| Compound | Case | Method | Remark | Quadrupole coupling C_Q of ⁶⁷Zn [MHz] |
|---|---|---|---|---|
| InGaZnO$_{4}$ in the amorphous phase | Zn atom (bonded to 5 O and 1 H; to 5 O without the defect; 1.84 Å from the defect) at an O vacancy holding two H (charge 0; as two H on metals; the missing O was bonded to 1 In and 2 Ga; nearest metals Ga at 2.0 Å, Ga at 2.0 Å, In at 2.4 Å, Zn at 2.9 Å and Zn at 3.0 Å) | HSE06 on r²SCAN geometries | such values missed their lab check; a learned potential made the glass | -15.9 |